Computed values

With TASK, we obtain for a near-interface O vacancy in SiO<sub>2</sub>/Si<sub>3</sub>N<sub>4</sub> (0.4 Å into the amorphous SiO2 from interface 1, at a site bonded to 2 Si) (remark: one site in one model; shallow levels aren't counted; the carrier is trapped on other atoms nearby) an equilibrium trap charge state with E<sub>F</sub> at E<sub>v</sub> of a-Si<sub>3</sub>N<sub>4</sub> of 0.00 e and a thermodynamically stable charge state for E<sub>F</sub> at the a-Si<sub>3</sub>N<sub>4</sub> CBM of -2 e.